1. Ga3In2O7 (space group P6_3/mmc, #194): r²SCAN least plasma energy over polarisations 1.09 eV, ratio of the second-greatest to the greatest of the three principal plasma energies 1, share of sunlight that a flat surface absorbs 57 %, transmittance of daylight through a film 10 nm thick 98 %, plasmonic quality −ε1/ε2 at 633 nm 0.00, reflectance at 633 nm 6 %
2. rock-salt TeY (space group Fm-3m, #225), wavelength: 633, thickness: 10: PBEsol least plasma energy over polarisations 5.85 eV, ratio of the second-greatest to the greatest of the three principal plasma energies 1, reflectance at 633 nm 35 %, plasmonic quality −ε1/ε2 at 633 nm 0.28, lightness L* 52, redness a* 23